Calculated properties

When InLi (space group #221) is calculated with LAK (remark: doubtful: it includes the strain energy of another functional's geometry), the total energy with respect to the Fd3̄m structure is 1.65 meV/atom.
We ran DFT (PBEsol) on willemite-II trisilicon tetranitride and found that its total energy with respect to the Fd3̄m structure is 7.28 meV/atom.
When quartz-type germanium oxide is calculated with MACE-MPA-0 (machine-learned potential), the total energy with respect to the Fd3̄m structure is -104.8 meV/atom.
When 2H-stannic sulfide (space group #164) is calculated with PET-OMat-S+D3(BJ) (machine-learned potential), the total energy with respect to the Fd3̄m structure is 0.56 meV/atom.
We ran MACE-MPA-0 (machine-learned potential) on SnO₂ (tin(IV) oxide) (space group #180) and found that its total energy with respect to the Fd3̄m structure is -77.80 meV/atom.